First-principles data

r2SCAN+rVV10 gives cesium germanium trichloride [No. 36] a density of 3.37 g/cm³, an energy above competing phases of -15 meV/atom and a cohesive energy of 3.35 eV/atom. Measurements on CsGeCl3 (hexagonal) find a density of 3.15 g/cm³ (298 K).
r2SCAN+U gives Cu3 Fe1 O12 Tb1 Ti3 [No. 148] a density of 6.05 g/cm³ and an energy above competing phases of 14 meV/atom.
r2SCAN predicts that CoPt2 [I41/amd] has a density of 17.53 g/cm³, an energy above competing phases of 26 meV/atom, a cohesive energy of 5.49 eV/atom and a states at Fermi level of 0.80 per eV per atom.
r2SCAN gives Ba1 Ca2 [No. 164] a density of 2.44 g/cm³, an energy above competing phases of 42 meV/atom and a states at Fermi level of 1.08 per eV per atom.
r2SCAN gives Be1 S4 Zn3 [No. 215] a density of 3.81 g/cm³, an energy above competing phases of 20 meV/atom and a cohesive energy of 3.53 eV/atom.
r2SCAN+U gives zinc tungstate [No. 2] a density of 6.76 g/cm³. In experiments on ZnWO4 (P2/c), the density is 7.8 g/cm³ (experimental density).
r2SCAN+U predicts that Nb2Mo3O14 [P21/m] has a density of 4.36 g/cm³ and an energy above competing phases of 12 meV/atom.
r2SCAN predicts that β-brass (CuZn) has a density of 8.61 g/cm³, an energy above competing phases of 2 meV/atom, a cohesive energy of 2.79 eV/atom and a states at Fermi level of 0.23 per eV per atom. Experiment gives it a density of 8.32 g/cm³ (zhanghengite, calculated from X-ray cell).
r2SCAN gives Cu2 Nb1 Ti3 [No. 99] a density of 6.53 g/cm³, an energy above competing phases of 58 meV/atom, a cohesive energy of 4.75 eV/atom and a states at Fermi level of 0.88 per eV per atom.
r2SCAN gives Mg1 N3 V2 [No. 193] a density of 5.33 g/cm³, an energy above competing phases of 39 meV/atom, a cohesive energy of 5.46 eV/atom and a states at Fermi level of 0.18 per eV per atom.
r2SCAN gives As4 Ga2 Ge1 Zn1 [No. 121] a density of 5.29 g/cm³, an energy above competing phases of 1 meV/atom and a cohesive energy of 3.15 eV/atom.
r2SCAN gives In1 Sb1 Ti6 [No. 200] a density of 5.96 g/cm³, an energy above competing phases of 1 meV/atom, a cohesive energy of 4.45 eV/atom and a states at Fermi level of 0.67 per eV per atom.
r2SCAN gives Ga1 In5 Li6 Ni3 O15 [No. 15] a density of 6.04 g/cm³, an energy above competing phases of 32 meV/atom and a cohesive energy of 4.49 eV/atom.
r2SCAN+rVV10 predicts that Ir1 Na1 Se2 [No. 194] has a density of 7.52 g/cm³, an energy above competing phases of 27 meV/atom and a cohesive energy of 4.24 eV/atom.
r2SCAN+rVV10 predicts that Te5S [C2] has a density of 5.75 g/cm³, an energy above competing phases of 14 meV/atom and a cohesive energy of 2.59 eV/atom.
r2SCAN+U gives Bi2 Mn2 O7 [No. 122] a density of 8.03 g/cm³.